According to r2SCAN+rVV10, a rearranged form of bare β-Si3N4(0001), after replacing 2 N by 3 O at 5.3 places per nm² (1.50 nm² cell) (remark: a rebuilt layer, which a real surface needn't reach; the slab may be too thin) has a shift of the vacuum level from the unmodified surface (against the potential deep in the slab) of 0.30 eV.

According to r2SCAN+rVV10, initially bare Si0.5Ge0.5(100), with buckled dimers (p(2×2)), after adsorbing 3.3 H per nm² (1.23 nm² cell) (remark: one random arrangement of the alloy; this method missed its lab check on level shifts) has a shift of the vacuum level from the unmodified surface (against the potential deep in the slab) of -0.14 eV.

At the RPBE//r2SCAN+rVV10 level, Si(100)-p(2×2) + 6.8 N/nm², adsorbed on the bare buckled-dimer surface (1.18 nm^2 surface supercell) (remark: a rebuilt layer, which a real surface needn't reach; r2SCAN+rVV10 missed its lab check on level shifts) shows a shift of the vacuum level from the unmodified surface (against the potential deep in the slab) of 0.19 eV.

According to r2SCAN+rVV10, a rearranged form of fluorinated hexagonal La2O3(0001), with F, after replacing 5.0 O per nm² by 2 F each (1.20 nm² cell) has a shift of the vacuum level from the unmodified surface (against the potential deep in the slab) of 0.63 eV.

At the RPBE//r2SCAN+rVV10 level, HF-treated TiO$_2$ anatase (001) (bare before treatment, 7.0 HF/nm² adsorbed) (1.28 nm^2 surface supercell) (remark: a rebuilt layer, which a real surface needn't reach; the starting surface has a lower form) shows a shift of the vacuum level from the unmodified surface (against the potential deep in the slab) of 0.35 eV.

At the RPBE//r2SCAN+rVV10 level, GaN(10-10) passivated by one OH on each outermost Ga and one H on each outermost N, with 4.1 HCl per nm² adsorbed (0.99 nm^2 surface supercell) (remark: a rebuilt layer, which a real surface needn't reach) shows a shift of the vacuum level from the unmodified surface (against the potential deep in the slab) of 1.35 eV.

According to rev-vdW-DF2//r2SCAN+rVV10, Cl-for-H exchanged 4H-SiC(0001) (3.1 per nm²) starting from one H on every top Si (0.98 nm^2 surface supercell) (remark: on the hexagonally stacked one of this polytype's two terraces; r2SCAN+rVV10 missed its lab check on level shifts) has a shift of the vacuum level from the unmodified surface (against the potential deep in the slab) of 0.39 eV.

According to HSE06//r2SCAN+rVV10, hydroxylated monoclinic ZrO2(001), with 7.5 bridging OH per nm², after adsorbing 5.6 HF per nm² (1.07 nm² cell) (remark: a lower structure may exist; a rebuilt layer, which a real surface needn't reach) has a shift of the vacuum level from the unmodified surface (against the potential deep in the slab) of -0.15 eV.

At the HSE06//r2SCAN+rVV10 level, Ge(110):H, one H on each top Ge atom, after substituting Cl for 0.7 H per nm² (1.36 nm^2 surface supercell) (remark: r2SCAN+rVV10 missed its lab check on level shifts) shows a shift of the vacuum level from the unmodified surface (against the potential deep in the slab) of 0.25 eV.

According to rev-vdW-DF2//r2SCAN+rVV10, the initially clean α-Al$_2$O$_3$(1-102) surface with 1.6 O atoms per nm² each replaced by 2 Cl (1.22 nm^2 surface supercell) (remark: a rebuilt layer, which a real surface needn't reach) has a shift of the vacuum level from the unmodified surface (against the potential deep in the slab) of 0.90 eV.

At the rev-vdW-DF2//r2SCAN+rVV10 level, the originally adsorbate-free (111) facet of bixbyite Y$_2$O$_3$ after an uptake of 4.6 HBr per nm² (1.94 nm^2 surface supercell) (remark: a rebuilt layer, which a real surface needn't reach) shows a shift of the vacuum level from the unmodified surface (against the potential deep in the slab) of 0.90 eV.